DFT results

We ran WC on CrTiNbN3 (space group P-3m1, trigonal) (ordered P-3m1 structure with 0% unlike-atom pairs) (remark: doubtful: it includes the strain energy of another functional's geometry) and found that its energy relative to the P3m1 order is 13.01 meV/atom. We ran DFT-LDA on Sn2SSe3 (space group P-3m1, trigonal) (ordered P-3m1 structure with 12% unlike-atom pairs) and found that its energy relative to the P3m1 order is -0.011 meV/atom. When Sn3S2Se4 (space group P-3m1, trigonal) (ordered P-3m1 structure with 33% unlike-atom pairs) is calculated with PBE+D3(BJ), the energy relative to the P3m1 order is 0.331 meV/atom. We ran SCAN on TiTaNbC3 (space group P-3m1) (P-3m1 order with 33% unlike pairs) (remark: doubtful: it includes the strain energy of another functional's geometry) and found that its energy relative to the P3m1 order is 0.617 meV/atom. We ran r²SCAN+D3(BJ) on InGaSb2 (space group Cm, monoclinic) (ordered Cm structure with 54% unlike-atom pairs) (remark: doubtful: it includes the strain energy of another functional's geometry) and found that its energy relative to the P3m1 order is -4.512 meV/atom. We ran LDA (VWN) on W2SSe3 (space group P-3m1, trigonal) (ordered P-3m1 structure with 5% unlike-atom pairs) (remark: doubtful: it includes the strain energy of another functional's geometry) and found that its energy relative to the P3m1 order is 1.146 meV/atom. We ran PBE+D3(BJ) on NbSSe (space group P-3m1, trigonal) and found that its energy relative to the P3m1 order is 4.603 meV/atom. We ran DFT (PBEsol) on AlGaAs2 (space group Pmn21, orthorhombic) and found that its energy relative to the P3m1 order is 0.206 meV/atom. When Hf5S2Se8 (space group P-3m1) (P-3m1 order with 20% unlike pairs) is calculated with DFT (PBE) (remark: doubtful: it includes the strain energy of another functional's geometry), the energy relative to the P3m1 order is 0.022 meV/atom. We ran Stillinger-Weber (force field) on Zn2SeTe (space group Pmc21) (Pm order with 67% unlike pairs) and found that its energy relative to the P3m1 order is -13.38 meV/atom. When MoSSe (space group P-3m1, trigonal) is calculated with PET-OMAD-S+D3(BJ) (machine-learned potential), the energy relative to the P3m1 order is 5.118 meV/atom. When Mo2SSe3 (space group P-3m1, trigonal) (ordered P-3m1 structure with 20% unlike-atom pairs) is calculated with DFT (PBE) (remark: doubtful: it includes the strain energy of another functional's geometry), the energy relative to the P3m1 order is 0.862 meV/atom.